| formula | symmetry | case | functional | computed band gap [eV] |
|---|---|---|---|---|
| Ir3Si (101) surface | #140 | thickness t = 4.4 Å | DFT-HSE06 | 0.0 |
| LaHBr2 | #194 | two-dimensional structure, 2 monolayers | HSE06+D3 | 5.1 |
| FeCoNi3 | #63 | - | BEEF-vdW | 0.0 |
| VSe5 | #63 | two-dimensional structure, 1-layer | PBEsol+DMFT | 0.0 |
| Ni2AgIn2 | P-3m1 | (0001) surface, 10.4 Å film | DFT-PBEsol | 0.0 |
| Ag4Cu | P4/nmm | (110) surface, 8.1 Å film | DFT-r2SCAN | 0.0 |
| InGaO2 (11-20) surface | #166 | thickness t = 6.0 Å | DFT-HSE06 | 0.2 |
| Sc3InN4 | C2/c | - | DFT-HSE06 | 2.1 |
| LiAuP2 (010) surface | #12 | thickness t = 14.5 Å | DFT (LDA) | 0.0 |
| Cu2CdSiS2Te2 | Fmm2 | (110) surface, 14.4 Å film | DFT-HSE06 | 1.7 |
| PdSnS | Pca21 | - | DFT-HSE06 | 0.4 |
| Ba2Se3 (010) surface | #36 | thickness t = 4.4 Å | DFT-HSE06 | 2.9 |